DFT results

r²SCAN gives TiPtSi (Pnma) an a-axis thermal pressure coefficient at room temperature of 4.6 MPa/K, a thermal pressure coefficient along the b axis at room temperature of 5.2 MPa/K and a c-axis thermal pressure coefficient at room temperature of 5.2 MPa/K.
r²SCAN+SOC gives ordered CuBSe₁.₅S₀.₅ (C2, no. 5) a relaxation-time-normalized electrical conductivity of the undoped crystal along its most conductive axis at 900 K of 0.00024 ×10¹⁸ per Ω m s, a relaxation-time-normalized conductivity at 900 K (undoped, second-highest principal value) of 0.00021 ×10¹⁸ per Ω m s and a σ/τ (no doping, third principal direction, T = 900 K) of 0.00014 ×10¹⁸ per Ω m s.
r²SCAN+SOC gives electrons in Ca2TiO4 (I4/mmm) a thermopower at room temperature for a doping level of 1e+18 cm⁻³ of -545 μV K⁻¹, a thermopower at room temperature for a doping level of 1e+19 cm⁻³ of -347 μV K⁻¹, a thermopower at room temperature for a doping level of 1e+20 cm⁻³ of -151 μV K⁻¹ and a thermopower at room temperature for a doping level of 1e+21 cm⁻³ of -22 μV K⁻¹.
r²SCAN+SOC predicts that n-type carriers in BiScS₃ (R3c, no. 161) (remark: The undoped crystal's own electrons and holes change the coefficient by 10 μV/K or more up to 10¹⁸ per cm³ at 900 K, and the second set's often at heavier doping and lower temperature too. Those values hang on the gap, and on giving electrons and holes the same relaxation time. r2SCAN usually makes a gap too narrow. HSE06 gives these bands a gap of 1.61 eV) has a thermopower at 600 K for a doping level of 1e+18 cm⁻³ of -619 μV K⁻¹, a thermopower at 600 K for a doping level of 1e+19 cm⁻³ of -421 μV K⁻¹, a thermopower at 600 K for a doping level of 1e+20 cm⁻³ of -230 μV K⁻¹ and a thermopower at 600 K for a doping level of 1e+21 cm⁻³ of -79 μV K⁻¹.
r²SCAN+rVV10 predicts that ordered W₀.₇₅Mo₀.₂₅Te₁.₅Se₀.₅ (P-6m2, no. 187) (T/K = 600) has a lattice thermal conductivity along the a axis within a single 100 nm grain of 9.1 W/mK, a lattice contribution to the thermal conductivity along b within one grain of size 100 nm of 9.1 W/mK and a lattice thermal conductivity κL of an individual 100 nm crystallite along the c axis of 0.24 W/mK.
r²SCAN predicts that Nb (Cccm, no. 66) has a phonon cutoff energy of 30 meV.
r²SCAN+rVV10 predicts that ZrTiS6 (Pm) (at 300 K) has a median MFP of heat-carrying phonons of 31 nm, a thermal-conductivity-weighted median phonon group velocity of 2.9 km/s and a median τ of heat-carrying phonons of 10 ps.
r²SCAN+U gives Mn3TiO8 (P63mc) a Mn-projected ⟨ωph⟩ of 340 cm^-1, a Ti-projected ⟨ωph⟩ of 293 cm^-1 and an O-projected ⟨ωph⟩ of 484 cm^-1.
HSE06+SOC predicts that holes in the valence band of YCu₄In (F-43m, no. 216) has a maximum power factor per unit relaxation time (PF/τ) at room temperature of 45 ×10¹⁰ W/(m K² s), a maximum power factor per unit relaxation time (PF/τ) at 600 K of 140 ×10¹⁰ W/(m K² s) and a maximum power factor per unit relaxation time (PF/τ) at 900 K of 220 ×10¹⁰ W/(m K² s).
r²SCAN+SOC gives stannite-type Cu₂HgSnTe₄ (remark: The undoped crystal's own electrons and holes change the coefficient by 10 μV/K or more up to 10²⁰ per cm³ at 300 K, up to 10²⁰ at 600 K and up to 10²⁰ at 900 K, and the second set's often at heavier doping and lower temperature too. Those values, of which some even have their sign reversed, hang on the overlap, and on giving electrons and holes the same relaxation time. r2SCAN can close a real gap. HSE06 gives these bands a gap of 0.19 eV) a Sa (undoped, 300 K) of -11 μV K⁻¹, a Sa (undoped, 600 K) of -25 μV K⁻¹, a Sa (undoped, 900 K) of -30 μV K⁻¹, a c-axis Seebeck coefficient αc (undoped, T = 300 K) of 0 μV K⁻¹, a c-axis Seebeck coefficient αc (undoped, T = 600 K) of -8 μV K⁻¹ and a c-axis Seebeck coefficient αc (undoped, T = 900 K) of -10 μV K⁻¹.
r²SCAN predicts that YAgCr2O8 (I-4) has a high-frequency relative permittivity of 5.70, a phonon contribution to the static permittivity of 8.83, an optical index n of 2.39, an optical anisotropy Δn of 0.095, a reflectance R (hν < Eg) of 0.168 and an electronic polarizability of 21.0 Å³ per formula unit.
HSE predicts that NdCrO₃ (Pnma, no. 62) has a high-frequency relative permittivity of 4.82, an optical index n of 2.20, an optical anisotropy Δn of 0.022, a reflectance R (hν < Eg) of 0.140 and an electronic polarizability of 7.72 Å³ per formula unit.
Experiment gives Ti3Al (P63/mmc) a linear thermal expansion coefficient of 12 10⁻⁶/K (296 to 1273 K). r²SCAN gives alpha2-Ti₃Al a mean linear CTE at room temperature of 8.3 10⁻⁶/K, a mean coefficient of linear thermal expansion from 300 to 1000 K of 9.2 10⁻⁶/K, a fully quasi-harmonic thermal expansion coefficient at room temperature of 8.5 10⁻⁶/K, an electronic thermal expansion coefficient αel of 0.2 10⁻⁶/K, an average Gruneisen parameter at room temperature of 1.29 and a thermal pressure coefficient at room temperature of 3.0 MPa/K.
r²SCAN+U predicts that BaV4O9 (P2/c) (at 300 K) has a lattice thermal conductivity κL in the a direction of 2.3 W/mK, a κph ∥ b of 4.5 W/mK and a phonon thermal conductivity parallel to c of 4.4 W/mK.
r²SCAN+rVV10 gives Cu2MgSnTe4 (P-42m) a 1D u_rms(Cu) at 298 K of 0.140 Å, a 1D u_rms(Mg) at 298 K of 0.132 Å, a 1D u_rms(Sn) at 298 K of 0.113 Å and a 1D u_rms(Te) at 298 K of 0.116 Å.
r²SCAN and r²SCAN+rVV10 gives CaGa₂Se₄ (Cccm, no. 66) a highest infrared-active longitudinal optical mode frequency of 285 cm^-1.